Computed values

r2SCAN+rVV10 predicts that non-crystalline Ta0.63La0.37Ox (remark: a learned potential made the glass) has a density (d) of 7.388 g cm⁻³, a Young's modulus E of 86.176 GPa, an average cation CN of 6.438, an average bond distance of 2.199 Å and a formation energy of -3.341 eV atom⁻¹.
r2SCAN+rVV10 predicts that non-crystalline Ge–As–Sb–Te (22 at.% Ge, 29 at.% As, 10 at.% Sb and 39 at.% Te) (remark: a learned potential made the glass) has a mass per unit volume of 5.39 g cm⁻³.